First-principles data

lanthanum nickel rhodium germanide (La₂Ni₄RhGe₃) (P4̄m2, tetragonal) | r2SCAN meta-GGA | spectral width of the hyperbolic regime: 0.00 eV | average interband contribution to Im(ε) in the 800–2500 nm range: 31
yttrium rhodium indium silicide (Y₂Rh₅InSi₂) (P4/mbm, tetragonal) | r2SCAN meta-GGA | spectral width of the hyperbolic regime: 0.00 eV | average interband contribution to Im(ε) in the 800–2500 nm range: 31